compound  space group  functional  remark  result
Pt5Cu7  Cmmm  GGA-PBEsol  -  density 15.02 g/cm³; mean distance to the nearest neighbour 2.581 Å; lattice constant a 5.293 Å; lattice constant b 15.91 Å; lattice constant c 3.728 Å; mean distance from the Pt site to its 12 nearest neighbours 2.666 Å
SnZnSSe  P3m1  HSE  doubtful: it includes the strain energy of another functional's geometry  formation energy -0.5 eV per atom